When an O atom (bonded to 2 Ga and 1 Zn; 2.63 Å from the defect) at an O vacancy holding two H (charge 0; as two H on metals; the missing O was bonded to 2 Ga and 1 Zn; nearest metals Ga at 1.7 Å, Zn at 2.6 Å, Ga at 2.6 Å, Ga at 3.1 Å and Ga at 3.1 Å) in amorphous In-Ga-Zn oxide (In:Ga:Zn = 1:2:1) is calculated with HSE06 on r2SCAN geometries (remark: such values missed their lab check; a learned potential made the glass; includes a lasting rearrangement of the glass), the nuclear quadrupole coupling constant C_Q of ¹⁷O is 5.85 MHz.
We ran DD-r2SCAN on a nearest-neighbor N(O)–Vac(Ga) pair in beta-gallium oxide (C2/m) (4 O around the Ga site (mean 1.84 Å) and 3 Ga around the O site (mean 1.87 Å), M = 2 μ_B for charge 0, 1 μ_B for charge -1) (remark: one charge is never the lowest (negative U); such values missed their lab check) and found that its vertical luminescence energy for conduction-band electron capture, initial defect charge 0 is 0.07 eV and its vertical photoionization energy for electron emission from charge state -1 is 3.53 eV.
We ran HSE06 on N on Si's site near the interface of pseudomorphic Si0.75Ge0.25 on Si(001) (7.9 Å into the Si0.75Ge0.25 from interface 1) (remark: one site in one model; shallow levels aren't counted) and found that its q(E_F = E_VBM), Si0.75Ge0.25 is 1 e and its q(E_F = E_CBM), Si0.75Ge0.25 is -1 e.
When a nearest-neighbor Ge(Al)–Zr(Al) pair in alpha-alumina (charge +1, spin 1/2, about C3 symmetry, nucleus: O with 1 Ge at 1.82 Å and 3 Al at 1.88 to 2.06 Å, 1.82 Å from the atom with the most spin, mean of 3 alike) is calculated with HSE06 (remark: this charge is never the stable one), the smallest-magnitude principal value of the ¹⁷O hyperfine tensor is -42.4 MHz, the ¹⁷O A-tensor eigenvalue of intermediate magnitude is -42.5 MHz, the largest-magnitude principal value of the ¹⁷O hyperfine tensor is -69.7 MHz and the A_iso^core(¹⁷O) is 6.42 MHz.